formula & space group & system & method & result & experiment \\
\hline
Fe2CoNiB2 & Fmm2 & - & DFT-LDA & unit-cell parameter a 4.099 Å; lattice parameter b 6.843 Å; c lattice constant 7.044 Å; ρ 8.435 g cm⁻³; mean NN distance 2.082 Å; shortest Fe nearest-neighbour distance 2.116 Å & - \\
PbCdS2 & Cm & -2.25% uniaxial strain along [001] & GGA-PBE & unit-cell parameter a 21.19 Å; lattice parameter b 4.101 Å; c lattice constant 6.889 Å; ρ 6.744 g cm⁻³; mean NN distance 2.789 Å; shortest Pb nearest-neighbour distance 2.901 Å & - \\
Ba2LaFe3O9 & P-3m1 & - & DFT-LDA & unit-cell parameter a 5.425 Å; c lattice constant 6.612 Å; ρ 7.144 g cm⁻³; mean NN distance 2.067 Å; shortest La nearest-neighbour distance 2.616 Å; d_max from La to its first coordination shell 2.713 Å & - \\
TaNbCN & R3m & +1% biaxial strain in the (0001) plane & GGA-PBEsol & unit-cell parameter a 3.156 Å; c lattice constant 15.25 Å; ρ 11.35 g cm⁻³; mean NN distance 2.189 Å; shortest Ta nearest-neighbour distance 2.163 Å; d_max from Ta to its first coordination shell 2.252 Å & - \\
Hg3S2Se & P3m1 & at 4 GPa & GGA-PBE & unit-cell parameter a 4.192 Å; c lattice constant 10.30 Å; ρ 7.886 g cm⁻³; mean NN distance 2.549 Å & - \\
A7 Sb & - & at 2 GPa & GGA-PBE & unit-cell parameter a 4.335 Å; c lattice constant 11.11 Å; ρ 6.707 g cm⁻³; mean NN distance 2.940 Å; shortest Sb nearest-neighbour distance 2.940 Å; d_max from Sb to its first coordination shell 2.940 Å & Sb (A7, R-3m) at ambient pressure: a = 4.301, c = 11.232 Å (78 K); Sb (R-3m) at ambient pressure: density 6.62 g/cm³ (as-cast) \\
Cu3Au-type PtCu3 & - & - & GGA-PBE & unit-cell parameter a 3.723 Å; ρ 12.41 g cm⁻³; mean NN distance 2.632 Å & a = 3.682 Å (ordered Cu3Au type) \\
In2GaNAs2 & P3m1 & at 3 GPa & GGA-PBE & unit-cell parameter a 3.935 Å; c lattice constant 9.981 Å; ρ 5.748 g cm⁻³; mean NN distance 2.366 Å; shortest Ga nearest-neighbour distance 2.313 Å; d_max from Ga to its first coordination shell 2.457 Å & - \\